We ran DFT-r2SCAN on MgHgIn4S8 in F-43m and found that its B0 is 72 GPa.

We ran DFT-PBEsol on K6MnCl8 in Fm-3m and found that its B0 is 18 GPa.

We ran PET-OMat-S (machine-learned potential) on PbCdSe2 in Pmn21 and found that its B0 is 35 GPa.

We ran MACE-MPA-0 (machine-learned potential) on YScTa2O8 in P1 and found that its B0 is 174 GPa.

When HfTi2N3 in P2/m is calculated with DFT-PBE, the B0 is 262 GPa.

When YScNb2O8 in P2 is calculated with SevenNet-0 (machine-learned potential), the B0 is 128 GPa.

We ran PET-OMAD-S (machine-learned potential) on Nb6C5N in P-31m and found that its B0 is 287 GPa.

When ordered Ga0.8Al0.2P in I-4 is calculated with PET-OMAD-S (machine-learned potential), the B0 is 79 GPa.

When K4IBr2Cl in I4/mmm is calculated with DFT-r2SCAN, the B0 is 18 GPa.

We ran PET-OMAD-S (machine-learned potential) on In8AsP3Sb4 in P3m1 and found that its B0 is 49 GPa.

We ran PET-OMAD-S (machine-learned potential) on PbSnSSe in P3m1 and found that its B0 is 30 GPa.

We ran AM05 on NaAgLi2Se2 in P-4m2 and found that its B0 is 37 GPa.